DFT results

r2SCAN+U gives BaAcMnO4 (I4mm, tetragonal) a permittivity at 633 nm (ε1) of 3.1 and a permittivity at 633 nm (ε2) of 1.7.
DFT (r2SCAN) gives La3Nb2P2N4 (I4/mmm, tetragonal) a permittivity at 633 nm (ε1) of 15 and a permittivity at 633 nm (ε2) of 9.3.
DFT (r2SCAN) predicts that ScIr4Zn8 (I4/mmm, tetragonal) has a permittivity at 633 nm (ε1) of -3.1 and a permittivity at 633 nm (ε2) of 7.6.
DFT (r2SCAN) predicts that Zr4Al (I4/m, tetragonal) has a permittivity at 633 nm (ε1) of -3.1 and a permittivity at 633 nm (ε2) of 25.